[Boltzmann equation in r2SCAN+rVV10, with Tl's mass set to 114.8] Rb3TlNd4Te8 [R-3m], temperature: 300, mass of: Tl, mass: 114.8: share of the heat-carrying phonons' scattering that is by four-phonon collisions at 300 K by the Boltzmann equation in r2SCAN, with one element's mass changed = 18.6 %, free path beyond which half of the heat is carried at 300 K by the Boltzmann equation in r2SCAN, with one element's mass changed = 7.4 nm, lattice thermal conductivity along a at 300 K by the Boltzmann equation in r2SCAN, with one element's mass changed = 1.20 W/(m K), lattice thermal conductivity along b at 300 K by the Boltzmann equation in r2SCAN, with one element's mass changed = 1.20 W/(m K), lattice thermal conductivity along c at 300 K by the Boltzmann equation in r2SCAN, with one element's mass changed = 0.98 W/(m K)